DFT results

[HSE06] O2Si (P6/mmm, no. 191): low-frequency dielectric constant = 3.2; vs experimental value: O2Si (amorphous, fused quartz): static permittivity 3.9 (at 1 MHz)
[r2SCAN] MoO3 (R3c, no. 161): low-frequency dielectric constant = 20.0; vs experimental value: MoO3 (Pnma): static permittivity 17 (at 1 kHz)